First-principles data

- SnAsSe3, 2D sheet, bilayer, 180° twist, Se above subsurface Se: r2SCAN meta-GGA near-Fermi-level density of states (DOS, window half-width ≈ 0.2 eV) 0.510 states/eV per atom